First-principles data

Q: What does CCSD(T)//ωB97X-D3(BJ) give for gaseous TiH (name: titanium monohydride) (remark: not checked against measurements)?
A: The vertical IE is 6.57 eV, the AIE is 6.56 eV, the vertical electron affinity EA_v is 0.80 eV, the adiabatic electron affinity EA_ad is 0.83 eV and the anion vertical detachment energy is 0.86 eV.

Q: What does B3LYP-D4/C-PCM with no outer waters give for aqueous [Au(H2O)4]³⁺ (square planar, singlet)?
A: The shortest Au–OH2 bond length is 2.005 angstrom and the max. gold–water bond length r(Au–Ow) is 2.010 angstrom.

Q: What does DD-r2SCAN give for the N_{i}–H_{i} center in monoclinic HfO2 (#14) (spin state with total moment 1 μB for defect charge +1 and 0 μB for defect charge 0, metastable form of the defect at charge +1) (remark: one charge is never the lowest (negative U); the host also self-traps holes; such barriers missed their lab check, and real ones can be far lower)?
A: The Marcus barrier height for hole trapping at the defect with charge 0 is 0.00 eV.

Task: estimate the HSE06 result for a single nitrogen vacancy near the interface of fully strained Al0.25Ga0.75N on (0001)-oriented GaN (1.6 Å into the Al0.25Ga0.75N from interface 2, the N face, (000-1), of GaN against Al0.25Ga0.75N, at a site bonded to 1 Al + 3 Ga) (remark: one site in one model).
Answer: total spin moment in charge state +2 1 μB, smallest Ga-Ga interatomic distance across the vacant site (charge state +2) 3.53 angstrom and max. Hirshfeld spin per atom (Ga, q = +2) 0.16 μB

Task: estimate the HSE06 result for Ga_{Y} in trigonal YOF (remark: this charge state isn't settled).
Answer: minimum Ga–O interatomic distance in charge state +3 1.85 angstrom, off-center displacement of Ga (charge state +3) 0.71 angstrom, minimum Ga–O interatomic distance in charge state +2 1.87 angstrom, off-center displacement of Ga (charge state +2) 0.53 angstrom, minimum Ga–O interatomic distance in charge state 0 1.88 angstrom and off-center displacement of Ga (charge state 0) 0.57 angstrom

Q: What does transition-state theory on rev-vdW-DF2//r2SCAN+rVV10 give for the reaction AlEt3 → AlEt2* + Et* (AlEt3 = triethylaluminium) on clean Cu(111) (0.88 nm² surface unit cell, gas-phase pressure of 10 Pa) (remark: this method missed its lab check on sticking probabilities; crowded by its periodic images; the product can fall back, so it assumes a further step that takes 1 s)?
A: The lg(r_net / s⁻¹) per site, competing pathways excluded, T = 150 °C is -1.9, the lg(r_net / s⁻¹) per site, competing pathways excluded, T = 250 °C is -4.1, the lg(r_net / s⁻¹) per site, competing pathways excluded, T = 350 °C is -5.6 and the lg(r_net / s⁻¹) per site, competing pathways excluded, T = 450 °C is -6.6.

Q: What does r2SCAN+rVV10//rev-vdW-DF2 give for the bond-breaking step that turns adsorbed CH3 into adsorbed CH2 plus hydrogen adatom on Hf/N-terminated HfN(100) (remark: the same calculation in rev-vdW-DF2 missed its lab check; the program warned about an electronic state)?
A: The Ea from the adsorbed reactant is 1.54 eV.

Task: estimate the HSE06 result for Na_{i} in orthorhombic Si2ON2 (#36) (remark: a lower state may be missing; the carriers may be the host's own; a further charge may be stable; this method missed its lab check).
Answer: sole stable charge state 1 e

Q: What does RPBE//rev-vdW-DF2 give for SiBr2* → SiBr* + Br* on the Si-terminated NbSi2(10-12) surface (remark: not checked against measurements)?
A: The reaction energy with each species adsorbed separately is -0.93 eV.

Q: What does transition-state theory on optB88-vdW//r2SCAN+rVV10 give for the reaction Hf(NMe2)4 → C8H23HfN4* + H* (by C-H scission; Hf(NMe2)4 = tetrakis(dimethylamido)hafnium) at a full inhibitor layer of ethanol (bound by EtOH → C2H5O* + ½ H2; 4.2 per nm²) on clean Pt(111) (1.67 nm² surface unit cell, gas-phase pressure of 10 Pa) (remark: not checked against measurements; from a constrained structure, not a true saddle; the reference layer relaxed to a lower form; with estimated vibrations)?
A: The log10 of the rate constant of the reverse reaction in s⁻¹ at 250 °C is 8.8 and the log10 of the reactive sticking probability at 250 °C is -1.7.

Q: What does PBEsol + harmonic transition-state theory on rescaled r2SCAN geometries and vibrations give for P migration by the interstitial mechanism in TiSi2 (Fddd) (at rest P takes a site of Si and pushes that atom out, with a the shortest axis and c the longest, in the fastest direction, along [100], under 1 bar each of PH3 and H2, as if the solution stayed dilute and no compound formed) (remark: not checked against measurements; a lower, broken-up form of the interstitial isn't counted; one saddle of the network is mostly a move of host atoms, with an assumed prefactor; an unconverged hop may be higher)?
A: The log10 permeability in atoms/(m·s) at 100 °C is -8.2, the log10 permeability in atoms/(m·s) at 400 °C is 5.4 and the log10 permeability in atoms/(m·s) at 800 °C is 11.8.

Q: What does HSE06-D3(BJ)//r2SCAN+rVV10 give for the etch step (*Si)2(*SiBr)SiBr + HBr(g) → (*Si)(*SiBr)SiBr2 + *SiH (HBr breaking the Si-Si back bond) on Si(100)-(2×1), with one Br on each dimer atom (1.18 nm² cell) (remark: r2SCAN+rVV10 missed its lab check on barriers; a higher saddle may lie on the way; other bonds change too)?
A: The intrinsic activation energy (relative to the adsorbed reactant) is 2.18 eV, the transition state energy with respect to the separated reactants is 1.96 eV and the highest overall barrier between any state and a later state on the energy profile is 2.18 eV.